DFT results

Crystal & Symmetry & Functional & Result \\
\hline
HfZr2Pd2Cu2As4 & Pm & DFT-r2SCAN & ħω_p 2.12 eV; rms Fermi velocity ⟨v_F²⟩^(1/2) 2.82 ×10⁵ m/s; resistivity–mean free path product (ρλ) 33.1 ×10⁻¹⁶ Ω m²; lowest free-carrier plasma energy 1.92 eV; maximum Drude plasma frequency 2.40 eV; resistivity scaling figure of merit ρλ for the best axis 27.8 ×10⁻¹⁶ Ω m² \\
Sc₂HfZr & Pmm2 & DFT-r2SCAN & ħω_p 3.05 eV; rms Fermi velocity ⟨v_F²⟩^(1/2) 2.56 ×10⁵ m/s; resistivity–mean free path product (ρλ) 14.5 ×10⁻¹⁶ Ω m²; lowest free-carrier plasma energy 2.59 eV; maximum Drude plasma frequency 3.69 eV; resistivity scaling figure of merit ρλ for the best axis 10.3 ×10⁻¹⁶ Ω m² \\
CaAuBi & R3m & r2SCAN+rVV10 & ħω_p 2.03 eV; rms Fermi velocity ⟨v_F²⟩^(1/2) 4.45 ×10⁵ m/s; resistivity–mean free path product (ρλ) 55.4 ×10⁻¹⁶ Ω m²; lowest free-carrier plasma energy 2.02 eV; maximum Drude plasma frequency 2.06 eV; resistivity scaling figure of merit ρλ for the best axis 51.8 ×10⁻¹⁶ Ω m² \\
Ag₇In₄Ga & C2/m & DFT-r2SCAN & ħω_p 5.54 eV; rms Fermi velocity ⟨v_F²⟩^(1/2) 9.88 ×10⁵ m/s; resistivity–mean free path product (ρλ) 16.8 ×10⁻¹⁶ Ω m²; lowest free-carrier plasma energy 4.56 eV; maximum Drude plasma frequency 6.70 eV; resistivity scaling figure of merit ρλ for the best axis 12.6 ×10⁻¹⁶ Ω m² \\
Pd3AuBi & P21/m & DFT-r2SCAN & ħω_p 4.48 eV; rms Fermi velocity ⟨v_F²⟩^(1/2) 5.58 ×10⁵ m/s; resistivity–mean free path product (ρλ) 14.4 ×10⁻¹⁶ Ω m²; lowest free-carrier plasma energy 3.96 eV; maximum Drude plasma frequency 5.16 eV; resistivity scaling figure of merit ρλ for the best axis 11.4 ×10⁻¹⁶ Ω m² \\
Fe₃CoPt₄ & Pmma & DFT-r2SCAN & ħω_p 5.35 eV; rms Fermi velocity ⟨v_F²⟩^(1/2) 4.92 ×10⁵ m/s; resistivity–mean free path product (ρλ) 12.0 ×10⁻¹⁶ Ω m²; lowest free-carrier plasma energy 5.26 eV; maximum Drude plasma frequency 5.43 eV; resistivity scaling figure of merit ρλ for the best axis 10.9 ×10⁻¹⁶ Ω m² \\
Sc₈Ni₂Al & C2/m & DFT-r2SCAN & ħω_p 1.74 eV; rms Fermi velocity ⟨v_F²⟩^(1/2) 1.71 ×10⁵ m/s; resistivity–mean free path product (ρλ) 29.9 ×10⁻¹⁶ Ω m²; lowest free-carrier plasma energy 1.03 eV; maximum Drude plasma frequency 2.60 eV; resistivity scaling figure of merit ρλ for the best axis 14.5 ×10⁻¹⁶ Ω m² \\
Pu₃SnC & Pm3̄m & DFT-r2SCAN & ħω_p 1.29 eV; rms Fermi velocity ⟨v_F²⟩^(1/2) 1.30 ×10⁵ m/s; resistivity–mean free path product (ρλ) 48.5 ×10⁻¹⁶ Ω m²; current spin polarisation P 16 % \\
Y₄AsSe₃ & I4/mmm & DFT-r2SCAN & ħω_p 5.03 eV; rms Fermi velocity ⟨v_F²⟩^(1/2) 7.53 ×10⁵ m/s; resistivity–mean free path product (ρλ) 15.8 ×10⁻¹⁶ Ω m²; lowest free-carrier plasma energy 3.64 eV; maximum Drude plasma frequency 5.59 eV; resistivity scaling figure of merit ρλ for the best axis 13.1 ×10⁻¹⁶ Ω m² \\
Co6GaB2 & Immm & DFT-r2SCAN & ħω_p 2.94 eV; rms Fermi velocity ⟨v_F²⟩^(1/2) 2.07 ×10⁵ m/s; resistivity–mean free path product (ρλ) 15.8 ×10⁻¹⁶ Ω m²; lowest free-carrier plasma energy 2.75 eV; maximum Drude plasma frequency 3.05 eV; resistivity scaling figure of merit ρλ for the best axis 15.1 ×10⁻¹⁶ Ω m² \\
BaLaPt2 & R-3m & DFT-r2SCAN & ħω_p 4.32 eV; rms Fermi velocity ⟨v_F²⟩^(1/2) 6.56 ×10⁵ m/s; resistivity–mean free path product (ρλ) 17.7 ×10⁻¹⁶ Ω m²; lowest free-carrier plasma energy 4.26 eV; maximum Drude plasma frequency 4.35 eV; resistivity scaling figure of merit ρλ for the best axis 17.7 ×10⁻¹⁶ Ω m² \\
Mn2BiTe & P-6m2 & DFT-r2SCAN & ħω_p 2.49 eV; rms Fermi velocity ⟨v_F²⟩^(1/2) 4.70 ×10⁵ m/s; resistivity–mean free path product (ρλ) 41.8 ×10⁻¹⁶ Ω m²; lowest free-carrier plasma energy 1.29 eV; maximum Drude plasma frequency 2.90 eV; resistivity scaling figure of merit ρλ for the best axis 31.2 ×10⁻¹⁶ Ω m² \\
Sc₅Pt₆Sn & Immm & DFT-r2SCAN & ħω_p 4.39 eV; rms Fermi velocity ⟨v_F²⟩^(1/2) 5.24 ×10⁵ m/s; resistivity–mean free path product (ρλ) 14.1 ×10⁻¹⁶ Ω m²; lowest free-carrier plasma energy 3.60 eV; maximum Drude plasma frequency 5.58 eV; resistivity scaling figure of merit ρλ for the best axis 9.58 ×10⁻¹⁶ Ω m² \\
HfTaPd₆ & P6₃/mmc & DFT-r2SCAN & ħω_p 2.92 eV; rms Fermi velocity ⟨v_F²⟩^(1/2) 3.95 ×10⁵ m/s; resistivity–mean free path product (ρλ) 27.1 ×10⁻¹⁶ Ω m²; lowest free-carrier plasma energy 2.23 eV; maximum Drude plasma frequency 3.20 eV; resistivity scaling figure of merit ρλ for the best axis 21.8 ×10⁻¹⁶ Ω m² \\
Hf₂MoFe₃ & R3̄m & DFT-r2SCAN & ħω_p 2.93 eV; rms Fermi velocity ⟨v_F²⟩^(1/2) 2.74 ×10⁵ m/s; resistivity–mean free path product (ρλ) 16.9 ×10⁻¹⁶ Ω m²; lowest free-carrier plasma energy 2.37 eV; maximum Drude plasma frequency 3.18 eV; resistivity scaling figure of merit ρλ for the best axis 15.1 ×10⁻¹⁶ Ω m² \\
Tl₃VBr₇ & C2 & r2SCAN+U+rVV10 & ħω_p 0.54 eV; rms Fermi velocity ⟨v_F²⟩^(1/2) 1.85 ×10⁵ m/s; resistivity–mean free path product (ρλ) 336 ×10⁻¹⁶ Ω m²; lowest free-carrier plasma energy 0.32 eV; maximum Drude plasma frequency 0.71 eV; resistivity scaling figure of merit ρλ for the best axis 207 ×10⁻¹⁶ Ω m² \\
KPuTeCl2 & Cmcm & r2SCAN+rVV10 & ħω_p 0.37 eV; rms Fermi velocity ⟨v_F²⟩^(1/2) 2.07 ×10⁵ m/s; lowest free-carrier plasma energy 0.02 eV; maximum Drude plasma frequency 0.52 eV; resistivity scaling figure of merit ρλ for the best axis 559 ×10⁻¹⁶ Ω m²; current spin polarisation P 100 % \\
ZrCrP & Pnma & DFT-r2SCAN & ħω_p 1.47 eV; rms Fermi velocity ⟨v_F²⟩^(1/2) 2.21 ×10⁵ m/s; resistivity–mean free path product (ρλ) 54.4 ×10⁻¹⁶ Ω m²; lowest free-carrier plasma energy 1.33 eV; maximum Drude plasma frequency 1.61 eV; resistivity scaling figure of merit ρλ for the best axis 47.1 ×10⁻¹⁶ Ω m² \\
Ba₂Pt₆SnSi & C2/m & DFT-r2SCAN & ħω_p 3.25 eV; rms Fermi velocity ⟨v_F²⟩^(1/2) 6.01 ×10⁵ m/s; resistivity–mean free path product (ρλ) 29.3 ×10⁻¹⁶ Ω m²; lowest free-carrier plasma energy 2.78 eV; maximum Drude plasma frequency 3.64 eV; resistivity scaling figure of merit ρλ for the best axis 24.1 ×10⁻¹⁶ Ω m² \\
Sc₄ZnC₂Sb & P6̄m2 & DFT-r2SCAN & ħω_p 3.70 eV; rms Fermi velocity ⟨v_F²⟩^(1/2) 4.91 ×10⁵ m/s; resistivity–mean free path product (ρλ) 22.5 ×10⁻¹⁶ Ω m²; lowest free-carrier plasma energy 0.77 eV; maximum Drude plasma frequency 4.50 eV; resistivity scaling figure of merit ρλ for the best axis 15.8 ×10⁻¹⁶ Ω m² \\
Ni3PtTe8 & C2/m & r2SCAN+rVV10 & ħω_p 4.05 eV; rms Fermi velocity ⟨v_F²⟩^(1/2) 5.36 ×10⁵ m/s; resistivity–mean free path product (ρλ) 17.9 ×10⁻¹⁶ Ω m²; lowest free-carrier plasma energy 3.85 eV; maximum Drude plasma frequency 4.18 eV; resistivity scaling figure of merit ρλ for the best axis 16.4 ×10⁻¹⁶ Ω m² \\
VBe12 & I4/mmm & DFT-r2SCAN & ħω_p 4.03 eV; rms Fermi velocity ⟨v_F²⟩^(1/2) 6.18 ×10⁵ m/s; resistivity–mean free path product (ρλ) 20.2 ×10⁻¹⁶ Ω m²; lowest free-carrier plasma energy 3.29 eV; maximum Drude plasma frequency 5.19 eV; resistivity scaling figure of merit ρλ for the best axis 12.9 ×10⁻¹⁶ Ω m² \\
La₂Pd₆Ga & P3̄m1 & DFT-r2SCAN & ħω_p 3.89 eV; rms Fermi velocity ⟨v_F²⟩^(1/2) 6.68 ×10⁵ m/s; resistivity–mean free path product (ρλ) 22.1 ×10⁻¹⁶ Ω m²; lowest free-carrier plasma energy 3.36 eV; maximum Drude plasma frequency 4.77 eV; resistivity scaling figure of merit ρλ for the best axis 14.8 ×10⁻¹⁶ Ω m² \\
HfTaMo₆ & Amm2 & DFT-r2SCAN & ħω_p 6.71 eV; rms Fermi velocity ⟨v_F²⟩^(1/2) 7.34 ×10⁵ m/s; resistivity–mean free path product (ρλ) 8.52 ×10⁻¹⁶ Ω m²; lowest free-carrier plasma energy 6.33 eV; maximum Drude plasma frequency 7.18 eV; resistivity scaling figure of merit ρλ for the best axis 7.64 ×10⁻¹⁶ Ω m² \\